Simulation summary

Task: estimate the r²SCAN+rVV10 result for the reaction Si-H + H2O → Si-OH + H2 of one molecule with one Si-H bond in amorphous Si$_{40}$C$_{44}$H$_{60}$ (SiC:H, [H] = 42 at.%) (at one 1.48 Å bond picked as typical, with the attacked Si bonded to H at 1.48, C at 1.87, C at 1.89 and C at 1.90 Å, and the leaving H to 1 Si, at the transition state) (remark: the glass is a bond-switching model; other bonds change too).
Answer: imaginary wavenumber with the rest of the glass held still 334 cm-1, distance from the attacked Si to the leaving H 2.12 Å, distance from the attacked Si to the molecule's O 1.95 Å, distance from the molecule's O to the transferred H 1.00 Å and distance from the leaving H to the transferred H 1.51 Å